First-principles data

We ran r2SCAN+rVV10 on hexagonal CrTe₂Y₆ [P6̄2m, #189] and found that its number of electrons in occupied 5p states per Te atom is 4.4 and its barycentre of the filled part of the Te 5p band referenced to the Fermi energy is -4.43 eV.